Calculated properties

| crystal | system | theory | relative energy E_rel (reference: P4mm structure) [meV/atom] |
|---|---|---|---|
| cubic perovskite PbTiO3 | Pmmm initial structure | DFT-LDA | 17.44 |